{"compound": "monoclinic AgTeO₄", "space_group": "P2₁/c", "method": "r²SCAN", "hole effective mass at 5° from the normal to the ab plane [m_e]": 2.1, "m_h* (∥ b) [m_e]": 2.7, "m* of holes at 5° from the a-axis [m_e]": 13}
{"compound": "CoSb2Se4", "space_group": "C2/m", "method": "r²SCAN+rVV10", "m_h* (∥ b) [m_e]": 0.38, "hole effective mass along a [m_e]": 0.52, "hole effective mass perpendicular to the ab plane [m_e]": 3.4}
{"compound": "monoclinic thallium protactinium titanium oxide (TlPaTiO₅)", "space_group": "C2/c", "method": "r²SCAN", "effective mass of holes at 15° to the bc-plane normal [m_e]": 1.4, "m_h* (∥ b) [m_e]": 2.0, "hole effective mass at 15° from the c axis [m_e]": 13}
{"compound": "triclinic Rb₄PtSi₂O₇", "space_group": "P-1", "method": "r²SCAN", "hole effective mass at 2° from [111] [m_e]": 4.5}
{"compound": "tetragonal lithium bismuth molybdenum oxide (LiBiMo₂O₈)", "space_group": "I-4", "method": "r²SCAN", "hole effective mass in the ab plane [m_e]": 1.0}
{"compound": "monoclinic InSb₃Te₆", "space_group": "P2₁/m", "method": "r²SCAN+rVV10", "m_h* (∥ b) [m_e]": 0.47, "hole effective mass at 4° from [10−1] [m_e]": 1.2, "hole effective mass at 3° from [101] [m_e]": 1.7}
{"compound": "Ga2Se3", "space_group": "I41md", "method": "r²SCAN+rVV10", "hole effective mass in the ab plane [m_e]": 0.65, "hole effective mass along [001] [m_e]": 2.2}
{"compound": "rhombohedral lanthanum neodymium oxide (LaNd₃O₆)", "space_group": "R-3", "method": "r²SCAN", "hole effective mass in the ab plane [m_e]": 5.5, "hole effective mass along [001] [m_e]": 7.0}